Computed values

compound & symmetry & system & theory & substitutional energy [eV] \\
\hline
InIr3B & No. 166 & Tl substitutional on In, 1/7 substitution & MACE-MPA-0 (machine-learned potential) & 1.62 \\